First-principles data

Compound, Case, Method, Remark, Result
InGaZnO4 quenched into the amorphous state at 3 K ps⁻¹, "O atom (bonded to 1 In, 1 Ga and 1 Zn; 3.85 Å from the defect) at interstitial H (charge -1; as a hydroxyl; nearest metals Ga at 2.4 Å, Zn at 2.5 Å, Zn at 2.9 Å, Zn at 2.9 Å and Ga at 3.1 Å)", HSE06 on r2SCAN geometries, "such values missed their lab check; a learned potential made the glass; metals trap two of the electrons, and in HSE06 such forms are almost never as stable as charge +1; the sign means little, as η is near 1", C_Q(¹⁷O) 4.08 MHz
reaction TaCp(CO)3* → Ta(CO)3* + (Cp)* on Si-terminated TaSi2(10-12), -, optB88-vdW//rev-vdW-DF2, this method puts whole depositions too far uphill; the surface itself rearranges, ΔrE for separately adsorbed species 0.62 eV
"wz-GaN:Zn,Hf with 16.7% Zn and 16.7% Hf as percentages of all cation sites", "(0001) film, equibiaxial strain 0%, one SQS realization, cell contents Ga32Zn8Hf8N48", r2SCAN+rVV10, -, cell volume divided by the number of cation sites 23.97 Å3; ratio of the c to the a lattice parameter 1.600; average internal parameter u 0.3814; mean of the two in-plane normal stresses (positive in tension) 0.0 GPa
"one Au atom on free-standing monolayer 1H-MoS2 with one S vacancy in the top face, under 2% biaxial tensile strain", adsorbed from above, r2SCAN+rVV10, this method missed its lab check, "signed height from the midplane of the layer, positive above 1.87 Å"